Simulation summary

When Pd2In3Pb in Fmm2 is calculated with r2SCAN, the atomic volume is 21.2 Å³/atom.